First-principles data

With SevenNet-l3i5 (machine-learned potential), we obtain for IrPtNiAl3 in P4mm a ΔE_f of -0.9 eV per atom.